First-principles data

crystal, system, functional, remark, result
NiCl₂ (101̄4) surface, "reaction Ni* + Cl* + HBr(g) → NiBr* + HCl(g) at a top Ni atom (originally bonded to 5 Cl), lateral cell area of 1.44 nm²", r2SCAN+rVV10, not checked against measurements, reaction energy of the ligand's uptake -0.14 eV
the reaction Mo((CH3)3CN)2(N(CH3)2)* → Mo((CH3)3CN)2* + N(CH3)2* on Si-terminated tetragonal MoSi2(112), -, harmonic transition-state theory on RPBE//rev-vdW-DF2, "the barrier may be too low, as DFT didn't follow the whole path", "log10 of the forward rate constant in s⁻¹ at 200 °C 11.3; log10 of the forward rate constant in s⁻¹ at 300 °C 11.7; log10 of the forward rate constant in s⁻¹ at 400 °C 12.0; log10 of the reverse rate constant in s⁻¹ at 300 °C, per site at unit coverages 4.0"